First-principles data

formula  system  method  remark  result
a-SiO2 (4.1 OH/nm²)  reaction O-[C3H9Si]* + InMe3 → O-InMe2* + [C3H9Si]Me (InMe3 = trimethylindium) at a full inhibitor layer of (dimethylamino)trimethylsilane (bound by SiMe3(NMe2) + H* → SiC3H9* + C2H7N; 2.8 per nm²), less one molecule per cell,, lateral cell area 1.45 nm², under 10 Pa of gas  transition-state theory on rev-vdW-DF2//r2SCAN+rVV10  not checked against measurements; one patch of a glass that a learned potential made; the slab has a lower form; with estimated vibrations  log10(net TOF / s⁻¹) at 150 °C, without competing reactions -22.5; log10(net TOF / s⁻¹) at 250 °C, without competing reactions -18.6; log10(net TOF / s⁻¹) at 350 °C, without competing reactions -15.9
Ru (0001), bare  reaction Ru(EtCp)2 → C14H17Ru* + H* (by C-H scission; Ru(EtCp)2 = bis(ethylcyclopentadienyl)ruthenium) at a full inhibitor layer of butanal (bound by butanal → C4H7O* + ½ H2; 3.8 per nm²), less one molecule per cell,, lateral cell area 1.57 nm², under 10 Pa of gas  transition-state theory on rev-vdW-DF2//r2SCAN+rVV10  not checked against measurements; assumes that the H is carried off; the inhibitors move aside, over an unknown barrier; with estimated vibrations  log10(net TOF / s⁻¹) at 150 °C, without competing reactions 4.1; log10(net TOF / s⁻¹) at 250 °C, without competing reactions 3.6; log10(net TOF / s⁻¹) at 350 °C, without competing reactions 2.9
amorphous Si3N4 with 4.3 NH2 and 4.3 NH per nm²  reaction N-H* + ZrCp(NMe2)3 → N-Zr(C5H5)(NMe2)2* + HNMe2 (ZrCp(NMe2)3 = (cyclopentadienyl)tris(dimethylamido)zirconium), 1.16 nm² cell, gas at 10 Pa  transition-state theory on rev-vdW-DF2//r2SCAN+rVV10  this method missed its lab check on sticking probabilities; its edge-sharing tetrahedra may be unusually reactive; one patch of a glass that a learned potential made; the slab has a lower form  log10(net TOF / s⁻¹) at 150 °C, without competing reactions 0.8; log10(net TOF / s⁻¹) at 250 °C, without competing reactions -0.2; log10(net TOF / s⁻¹) at 350 °C, without competing reactions -0.8; log10(net TOF / s⁻¹) at 450 °C, without competing reactions -1.3